compound; symmetry; case; functional; remark; surface energy [J/m2]
La6PAs5; C2/m; (010) slab, 19.4 Å thin film; HSE; doubtful: it includes the strain energy of another functional's geometry; 1.19
YNiCuZn; R3m; (11-20) surface, 6.2 Å film; r²SCAN; -; 1.46
YPd2Sn2; P4/nmm; (100) slab, 8.8 Å thin film; rev-vdW-DF2; doubtful: it includes the strain energy of another functional's geometry; 0.93
YAuSi; Pnma; (001) slab, 15.4 Å thin film; HSE; doubtful: it includes the strain energy of another functional's geometry; 1.69